crystal & system & theory & remark & result \\
\hline
SiMe3(NEt2) adsorbed on amorphous SiO2 with 2.1 OSiMe3 and 2.1 OH per nm² & molecularly adsorbed at 0.69 per nm² & rev-vdW-DF2//r²SCAN+rVV10 & not checked against measurements; one small patch, and a learned potential made the glass; the surface is metastable, as it has a lower form & adsorption energy (negative if bound) -0.61 eV \\
benzaldehyde adsorbed on Si(100)-(2×1), with one Cl on each dimer atom & molecularly adsorbed at 0.85 per nm² & ωB97M-V//r²SCAN+rVV10 & not checked against measurements; at best metastable, as a reacted form is lower in r2SCAN+rVV10 & adsorption energy (negative if bound) -0.44 eV \\
trimethyl(pyrrolidino)silane adsorbed on hydroxylated anatase TiO2(001), with 4.7 terminal OH per nm² & coverage 0.78 per nm², intact & r²SCAN+rVV10 & not checked against measurements; the real surface's reconstruction is left out; at best metastable, as a reacted form is lower in r2SCAN+rVV10 & adsorption energy (negative if bound) -0.98 eV \\
BH2N(CH3)2 adsorbed on Mo(110) & - & r²SCAN+rVV10//rev-vdW-DF2 & the same calculation in rev-vdW-DF2 missed its lab check & adsorption energy (negative if bound) -2.77 eV; formation energy (against BH3(g), NH3(g), CH4(g) and H2(g)) -2.29 eV \\
CH3OH* on Ru(0001) with C5H5 preadsorbed at 1.9 nm⁻² & 1.59 nm² of surface per periodic cell & optB88-vdW//rev-vdW-DF2 & the same calculation in rev-vdW-DF2 missed its lab check on clean surfaces & adsorption energy (negative if bound) -0.62 eV \\
CH3CH(CH3)OH adsorbed on N/Ti-terminated TiN(100) & - & RPBE//rev-vdW-DF2 & the same calculation in rev-vdW-DF2 missed its lab check & adsorption energy (negative if bound) -0.09 eV; formation energy (against CH4(g), H2O(g) and H2(g)) 2.50 eV \\
Si2H6 adsorbate on (021)-oriented C49 TiSi2 terminated by its Si plane (lattice constants a < c < b) & - & RPBE//rev-vdW-DF2 & the same calculation in rev-vdW-DF2 missed its lab check & adsorption energy (negative if bound) 0.39 eV; formation energy (against SiH4(g) and H2(g)) 0.51 eV \\
AlMe3 adsorbed on bare α-MoO3(010) & molecularly adsorbed at 0.77 per nm² & r²SCAN+rVV10 & not checked against measurements; the gap nearly closes, so it's sensitive to the cell and method; counts from the monomer, though the vapour can be largely dimers; at best metastable, as a reacted form is lower in r2SCAN+rVV10 & adsorption energy (negative if bound) -0.86 eV \\